DFT results

Formula; System; Method; Remark; Result
freestanding ZnO thin film with (11-20) orientation and 10 cation layers derived from the wurtzite structure (P63mc); surface loading of 2 H2O for every 29 Å² of each face; r2SCAN+rVV10; not checked against measurements; "polar displacement ratio u_mid/u_bulk (mid-film component along u_bulk) 100 %; in-plane cation–anion polar displacement magnitude δ_∥ at the film center 0.626 Å; absolute value of the out-of-plane polar displacement u_OOP (cations relative to anions, slab centre) 0.001 Å"
fcc Cu(111) / D019 Al3Y(0001) junction; written bottom/top, 19:3 surface unit cells matched, mismatch strain up to 0.5%, each crystal twisted by 7° from the previous one (close-packed rows); LAK + Landauer transport; "the same calculation in r2SCAN missed its lab check on sharp joins of pure metals; an idealized interface"; "area-specific resistance 1.13 fΩ m²; mean electron reflection probability for incidence from the lower Cu 63.9 %; mean electron reflection probability for incidence from the upper Al3Y 27.1 %; Landauer conductance per unit cross-sectional area 0.4024 ×10¹⁵ S/m²"
gas-phase reaction e + SiH(NCO) → Si(NCO) + H⁺ + 2e; -; B2GP-PLYP-D3(BJ)//ωB97X-D3(BJ); not checked against measurements; 0 K thermochemical threshold energy 16.59 eV
clean Mo(110) surface; C atom (bonded to 3 H and C) of intact adsorbed BuNH2, adsorbate coverage of 0.89 per nm²; r2SCAN+rVV10; -; "smallest bond length d(C–H) 1.09 Å; longest C-H bond distance 1.10 Å; internuclear distance of the carbon-carbon bond 1.52 Å; vertical position with respect to the top non-H surface atom prior to adsorption 3.9 Å"
elementary step CNH* + * → NH* + C* on Ni(111); -; rev-vdW-DF2; this method missed its lab check; barrier height from the adsorbed reactant to the transition state 1.55 eV
rutile TiO2 with 1 Si for Ti in 8 formula units; (001) film at 0% biaxial strain, space group C2/m, the ideal rutile cell's axes a ≤ b, single domain at 0 K and fixed strain; PBEsol; "the same calculation in r2SCAN+rVV10 missed its lab check; undoped rutile TiO2 comes out much too soft"; "minimum eigenvalue of the total (electronic + ionic) dielectric tensor 76.0; middle eigenvalue of the static dielectric tensor 100; static dielectric constant κ along the highest-permittivity principal axis 151"
reaction TiBr4(g) + 1/2 H2(g) + NH3(g) → TiN(s) + 4 HBr(g); -; r2SCAN+rVV10//rev-vdW-DF2; this method missed its lab check, putting depositions too far uphill; "E_elec(products) − E_elec(reactants) 2.09 eV; thermodynamic driving force as ΔG of reaction at 200 °C, each gas at 1 bar 0.92 eV; thermodynamic driving force as ΔG of reaction at 300 °C, each gas at 1 bar 0.75 eV; thermodynamic driving force as ΔG of reaction at 400 °C, each gas at 1 bar 0.58 eV"
clean α-Al2O3(0001); "C atom (bonded to 3 H and C; one of 4 alike) of intact adsorbed Si(OEt)4, adsorbate coverage of 0.73 per nm²"; r2SCAN ΔSCF on r2SCAN+rVV10 geometries; its lab check passed, but had no case like this; C 1s XPS binding energy referred to the vacuum level of the surface before adsorption and calibrated to a single measured peak 291.11 eV